DFT results

crystal & symmetry & case & theory & remark & result \\
\hline
Mg₂AgPd₃Al₄ & P1, no. 1 & - & AM05 & doubtful: it includes the strain energy of another functional's geometry & formation energy from the elements -0.46 eV atom⁻¹ \\
Sr₂PdNiAs₄ & Pm, no. 6 & - & MACE-MPA-0 (machine-learned potential) & - & V/N 21.3 A^3/atom \\
PtPdCu₆ & P4/mmm, no. 123 & neutral copper vacancy (V_Cu) (next to 8 Cu, 2 Pd and 2 Pt), 32 atoms/cell & HSE06 & - & DOS near E_F (about ±0.4 eV) 0.244 states/eV per atom \\
Hf₂CrSi₂ & P4/mbm, no. 127 & - & PBEsol & - & lowest zone-center optical phonon frequency (negative if imaginary) 42.94 cm-1 \\
Hf₆NiSe₂(10-10) surface & P-62m, no. 189 & slab thickness = 6.3 Å & PBEsol & - & DOS near E_F (about ±0.2 eV) 1.163 states/eV per atom \\
KICl₂ & R-3m, no. 166 & selenium-for-iodine substitution (Se_I), sublattice concentration 1/7 & SevenNet-0 (machine-learned potential) & doubtful: it relaxed to a cell whose proportions differ from the given one's by over 8% & substitution energy E_sub 0.84 eV \\
LaSc₂Ga₂(100) surface & I4/mmm, no. 139 & slab thickness = 4.4 Å & r2SCAN & - & DOS near E_F (about ±0.2 eV) 1.123 states/eV per atom \\
Mg₆Zn₂S₃O₂SeTe₂ & Pmm2, no. 25 & - & MS0 & doubtful: it includes the strain energy of another functional's geometry & E_mix (ref. Zn₈S₃O₂SeTe₂ and Mg₈S₃O₂SeTe₂, both Pmm2) 49.32 meV atom⁻¹ \\
ScIn₂AlN₄(11-20) surface & R3m, no. 160 & slab thickness = 7.9 Å & r2SCAN & - & theoretical E_g 0.00 eV \\
W₃As₅Br & Cm, no. 8 & two solute atoms far from each other & vdW-DF3-opt1 & - & DOS near E_F (about ±0.4 eV) 0.515 states/eV per atom \\
CaPtGa & P-6m2, no. 187 & neutral platinum vacancy (V_Pt), 36 atoms/cell & r2SCAN & - & DOS near E_F (about ±0.4 eV) 0.535 states/eV per atom \\
La3ScAs4Te4 & Pm & - & HSE06 & - & formation energy from the elements -1.40 eV atom⁻¹ \\
VMo₂ & Cmcm, no. 63 & - & PBEsol & - & DOS near E_F (about ±0.4 eV) 0.589 states/eV per atom \\
Mg5AgZn2 & Fmmm & Cu substituting for Zn, 1 in 8 & PET-OMAD-S (machine-learned potential) & - & substitution energy E_sub -0.01 eV \\
Rb2LiRhBr6 & P-3m1 & (10-10) surface, 18.9 Å film & r2SCAN & - & theoretical smallest direct gap 1.778 eV \\
Fe₄Zn₃(001) surface & I4/mmm, no. 139 & slab thickness = 10.0 Å & PBEsol & - & mean nearest-neighbour (NN) spacing 2.430 angstrom; slab thickness d between the centres of the outermost atoms 8.207 angstrom; minimum distance between any two atoms 2.377 angstrom \\
Hf2Zr2C3 & P-1 & neutral Zr vacancy, 28-atom cell, from the pure elements & HSE06 & doubtful: it includes the strain energy of another functional's geometry & formation energy E_f 6.00 eV \\
BaCaC₂O₆(010) surface & P2₁/m, no. 11 & slab thickness = 10.4 Å & HISS & - & theoretical smallest direct gap 6.521 eV \\
Co₅CuAl₆(010) surface & Cmmm, no. 65 & slab thickness = 6.1 Å & PBEsol & - & surface formation energy 2.16 J/m^2 \\
CaCuAl & Pnma, no. 62 & - & GAM & - & DOS near E_F (about ±0.4 eV) 0.434 states/eV per atom \\
HfPtSi(010) surface & P2₁/m, no. 11 & slab thickness = 7.8 Å & HSE06 & - & theoretical E_g 0.00 eV \\
ordered PbS₀.₅Se₀.₅ & Cm, no. 8 & - & PBEsol & - & bulk modulus 56 GPa \\
Sr₂SiGeH₁₂ & R-3m, no. 166 & - & PET-OMAD-S (machine-learned potential) & - & bulk modulus 43 GPa \\
MgCu₃Zn₉ & P-1, no. 2 & neutral magnesium-on-zinc antisite (Mg_Zn) (14-fold site), 26 atoms/cell & AM05 & - & DOS near E_F (about ±0.4 eV) 0.287 states/eV per atom \\
TeAsI & C2/m, no. 12 & - & r2SCAN+D3(BJ) & - & lattice parameter a 13.78 angstrom; b-axis length 4.059 angstrom; lattice parameter c 9.112 angstrom \\
AlB2As3 & I-4m2 & (100) surface, 5.3 Å film & LDA & doubtful: it includes the strain energy of another functional's geometry & surface formation energy 1.20 J/m^2 \\
NiAu & P4/nmm, no. 129 & - & PBEsol+DMFT & - & long-time d-shell moment in the paramagnet (maximum over sites) 0.379 μ_B; maximum instantaneous local moment of a d shell 1.023 μ_B; ratio of the quasiparticle effective mass to the band mass 2.534 \\
half-Heusler ErNiSb & - & - & HSE12 & - & net spin moment 1.00 μB per atom \\
W₃MoCu₂Al₁₀ & P4/mmm, no. 123 & germanium-for-aluminum substitution (Ge_Al) (next to 6 Al, 2 Cu, 1 Mo and 3 W), sublattice concentration 1/20 & PBEsol & - & substitution energy E_sub 0.47 eV \\
Tl₂MnSnTe₄(100) surface & I-42m, no. 121 & slab thickness = 8.4 Å & PBEsol+DMFT & not the ground state & long-time d-shell moment in the paramagnet (maximum over sites) 4.817 μ_B; maximum instantaneous local moment of a d shell 4.837 μ_B \\
GdCuIn & P-62m, no. 189 & - & PBEsol & - & DOS near E_F (about ±0.2 eV) 0.543 states/eV per atom; spin polarisation near the Fermi level -6.07 %; largest single-site spin moment (m_max) 7.028 μ_B \\
Ba₂UMnS₄O₂ & I4/mmm, no. 139 & - & HSE06 & doubtful: it includes the strain energy of another functional's geometry & formation energy from the elements -2.27 eV atom⁻¹ \\